## gaseous AlH(OEt), name: ethoxohydridoaluminium
ωB97M-V without VV10//ωB97X-D3(BJ) results
μ: 1.30 D

## gaseous SnMeI2, name: diiodo(methyl)tin
ωB97M-V without VV10//ωB97X-D3(BJ) results
μ: 2.56 D

## an isolated pair of neutral Be and Ca atoms, lowest electronic state found, positive if the Ca end is positive
scalar-relativistic r²SCAN results
dipole moment at R = 0.7 Å: 3.66 D
dipole moment at R = 0.8 Å: 4.15 D
dipole moment at R = 0.9 Å: 4.63 D
dipole moment at R = 1 Å: 5.03 D
dipole moment at R = 1.1 Å: 5.26 D
dipole moment at R = 1.2 Å: 5.30 D

## gallium–iodine neutral-atom pair in isolation, lowest electronic state found, positive when I carries the partial positive charge
scalar-relativistic r²SCAN results
dipole moment at R = 0.7 Å: 0.42 D
dipole moment at R = 0.8 Å: 0.26 D
dipole moment at R = 0.9 Å: 1.22 D
dipole moment at R = 1 Å: 2.20 D
dipole moment at R = 1.1 Å: 2.79 D
dipole moment at R = 1.2 Å: 3.08 D

## gaseous SeCl(OEt)
PBE0-D3(BJ) results
electric dipole moment: 2.05 D
orbital energy of the HOMO: -6.63 eV
calculated ΔE_HOMO-LUMO: 4.68 eV
zero-point energy (ZPE): 188.3 kJ mol⁻¹
standard-state entropy at 298 K: 360 J/(mol K)
wavenumber of the strongest IR-active mode in the harmonic approximation: 1068 cm-1

## gaseous Mo(BCl2O)ClF4
ωB97X-D3(BJ) results
dipole moment μ: 2.00 D

## nitrogen–gallium neutral-atom pair in isolation, lowest electronic state found, positive when Ga carries the partial positive charge
scalar-relativistic r²SCAN results
dipole moment at R = 0.9 Å: 0.62 D
dipole moment at R = 1 Å: 1.41 D
dipole moment at R = 1.1 Å: 2.14 D
dipole moment at R = 1.2 Å: 2.75 D
dipole moment at R = 1.3 Å: 3.24 D
dipole moment at R = 1.4 Å: 3.55 D

## gaseous RhH2Cl, name: chlorodihydridorhodium
ωB97M-V without VV10//ωB97X-D3(BJ) results
remark: a species has a lower, rearranged form
μ: 3.77 D

## carbon–gallium neutral-atom pair in isolation, lowest electronic state found, positive when Ga carries the partial positive charge
scalar-relativistic r²SCAN results
dipole moment at R = 0.4 Å: 0.57 D
dipole moment at R = 0.45 Å: -0.22 D
dipole moment at R = 0.5 Å: -0.76 D
dipole moment at R = 0.6 Å: -0.87 D
dipole moment at R = 0.7 Å: 0.98 D
dipole moment at R = 0.8 Å: 1.25 D

## an isolated pair of neutral Rb and W atoms, lowest electronic state found, positive if the W end is positive
scalar-relativistic r²SCAN results
dipole moment at R = 0.8 Å: -1.70 D
dipole moment at R = 0.9 Å: -1.01 D
dipole moment at R = 1 Å: -1.11 D
dipole moment at R = 1.1 Å: -0.79 D
dipole moment at R = 1.2 Å: -0.60 D
dipole moment at R = 1.3 Å: -0.36 D

## gaseous AlCl2Br
PBE0-D3(BJ) results
electric dipole moment: 0.25 D
orbital energy of the HOMO: -8.96 eV
calculated ΔE_HOMO-LUMO: 7.39 eV
zero-point energy (ZPE): 11.6 kJ mol⁻¹
standard-state entropy at 298 K: 334 J/(mol K)
wavenumber of the strongest IR-active mode in the harmonic approximation: 564 cm-1

## gaseous AlCl2(NSi2H6), NSi2H6: disilylamido
PBE0-D3(BJ) results
electric dipole moment: 1.00 D
orbital energy of the HOMO: -8.14 eV
calculated ΔE_HOMO-LUMO: 6.86 eV
zero-point energy (ZPE): 158.8 kJ mol⁻¹
standard-state entropy at 298 K: 427 J/(mol K)
wavenumber of the strongest IR-active mode in the harmonic approximation: 922 cm-1

## gaseous AlMe2(OEt)
PBE0-D3(BJ) results
electric dipole moment: 0.89 D
orbital energy of the HOMO: -7.48 eV
calculated ΔE_HOMO-LUMO: 7.05 eV
zero-point energy (ZPE): 371.1 kJ mol⁻¹
standard-state entropy at 298 K: 421 J/(mol K)
wavenumber of the strongest IR-active mode in the harmonic approximation: 1203 cm-1

## gaseous SeCl2
PBE0-D3(BJ) results
electric dipole moment: 1.07 D
orbital energy of the HOMO: -7.01 eV
calculated ΔE_HOMO-LUMO: 4.31 eV
zero-point energy (ZPE): 6.0 kJ mol⁻¹
standard-state entropy at 298 K: 295 J/(mol K)
wavenumber of the strongest IR-active mode in the harmonic approximation: 414 cm-1

## an isolated pair of neutral Cu and La atoms, lowest electronic state found, positive if the La end is positive
scalar-relativistic r²SCAN results
dipole moment at R = 0.3 Å: 0.97 D
dipole moment at R = 0.35 Å: 0.89 D
dipole moment at R = 0.4 Å: 0.44 D
dipole moment at R = 0.45 Å: 0.16 D
dipole moment at R = 0.5 Å: -0.45 D
dipole moment at R = 0.6 Å: 1.31 D

## gaseous WCl6
PBE0-D3(BJ) results
electric dipole moment: 0.01 D
orbital energy of the HOMO: -9.13 eV
calculated ΔE_HOMO-LUMO: 4.00 eV
zero-point energy (ZPE): 21.4 kJ mol⁻¹
standard-state entropy at 298 K: 414 J/(mol K)
wavenumber of the strongest IR-active mode in the harmonic approximation: 376 cm-1

## phosphorus–rubidium neutral-atom pair in isolation, lowest electronic state found, positive when Rb carries the partial positive charge
scalar-relativistic r²SCAN results
dipole moment at R = 0.5 Å: 1.52 D
dipole moment at R = 0.6 Å: 3.42 D
dipole moment at R = 0.7 Å: 3.87 D
dipole moment at R = 0.8 Å: 3.72 D
dipole moment at R = 0.9 Å: 3.37 D
dipole moment at R = 1 Å: 3.21 D

## gaseous W(OSi(OH)(OSiH3)2)F5
ωB97X-D3(BJ) results
dipole moment μ: 2.93 D

## gaseous LuOCl, name: chlorooxolutetium
ωB97M-V without VV10//ωB97X-D3(BJ) results
μ: 7.50 D

## gaseous Cu(nacnac), nacnac: N,N'-dimethyl-2,4-pentanediiminato
PBE0-D3(BJ) results
electric dipole moment: 0.06 D
orbital energy of the HOMO: -5.25 eV
calculated ΔE_HOMO-LUMO: 4.65 eV
zero-point energy (ZPE): 508.7 kJ mol⁻¹
standard-state entropy at 298 K: 439 J/(mol K)
wavenumber of the strongest IR-active mode in the harmonic approximation: 1525 cm-1

## gaseous OsO3F, name: fluorotrioxoosmium
ωB97M-V without VV10//ωB97X-D3(BJ) results
μ: 1.08 D

## gaseous In(py)Br3, from the crystal with space group Pbca, 8 formula units per primitive cell
rev-vdW-DF2 results
dipole moment μ: 8.64 D
smallest harmonic vibrational wavenumber ν̃_min: 10 cm-1
average In–Br bond length: 2.501 Å
average In–N bond length: 2.288 Å

## ruthenium–iridium neutral-atom pair in isolation, lowest electronic state found, positive when Ir carries the partial positive charge
scalar-relativistic r²SCAN results
dipole moment at R = 1.5 Å: 0.30 D
dipole moment at R = 1.6 Å: 0.38 D
dipole moment at R = 1.8 Å: -1.47 D
dipole moment at R = 2 Å: -1.20 D

## gaseous SiHF, name: fluorosilylene
ωB97M-V without VV10//ωB97X-D3(BJ) results
μ: 1.05 D
electronic contribution to the mean static polarizability: 4.79 Å3

## gaseous Al(OMe)3, name: trimethoxoaluminium
ωB97M-V without VV10//ωB97X-D3(BJ) results
μ: 0.03 D

## gaseous GeCl4(thf), thf: tetrahydrofuran
PBE0-D3(BJ) results
electric dipole moment: 2.26 D
orbital energy of the HOMO: -7.54 eV
calculated ΔE_HOMO-LUMO: 5.21 eV
zero-point energy (ZPE): 325.6 kJ mol⁻¹
standard-state entropy at 298 K: 509 J/(mol K)
wavenumber of the strongest IR-active mode in the harmonic approximation: 456 cm-1

## krypton–platinum neutral-atom pair in isolation, lowest electronic state found, positive when Pt carries the partial positive charge
scalar-relativistic r²SCAN results
dipole moment at R = 0.8 Å: 0.03 D
dipole moment at R = 0.9 Å: -0.88 D
dipole moment at R = 1 Å: -0.27 D
dipole moment at R = 1.1 Å: 0.41 D
dipole moment at R = 1.2 Å: 0.82 D
dipole moment at R = 1.3 Å: 0.97 D

## gaseous MoPhCl5
PBE0-D3(BJ) results
electric dipole moment: 4.00 D
orbital energy of the HOMO: -7.75 eV
calculated ΔE_HOMO-LUMO: 2.66 eV
zero-point energy (ZPE): 254.5 kJ mol⁻¹
standard-state entropy at 298 K: 514 J/(mol K)
wavenumber of the strongest IR-active mode in the harmonic approximation: 387 cm-1

## gaseous ZrF4(PH3), name: tetrafluoro(phosphine)zirconium
ωB97M-V without VV10//ωB97X-D3(BJ) results
μ: 4.31 D

## gaseous C6F5, name: pentafluorophenyl radical
ωB97M-V without VV10//ωB97X-D3(BJ) results
μ: 0.55 D

## iron–rhodium neutral-atom pair in isolation, lowest electronic state found, positive when Rh carries the partial positive charge
scalar-relativistic r²SCAN results
dipole moment at R = 0.25 Å: -2.12 D
dipole moment at R = 0.3 Å: 0.02 D
dipole moment at R = 0.35 Å: 1.54 D
dipole moment at R = 0.4 Å: 1.43 D
dipole moment at R = 0.45 Å: 1.59 D
dipole moment at R = 0.5 Å: 2.46 D

## sulfur–lanthanum neutral-atom pair in isolation, lowest electronic state found, positive when La carries the partial positive charge
scalar-relativistic r²SCAN results
dipole moment at R = 0.6 Å: -0.74 D
dipole moment at R = 0.7 Å: 1.67 D
dipole moment at R = 0.8 Å: 3.28 D
dipole moment at R = 0.9 Å: 2.73 D
dipole moment at R = 1 Å: 2.37 D
dipole moment at R = 1.1 Å: 3.43 D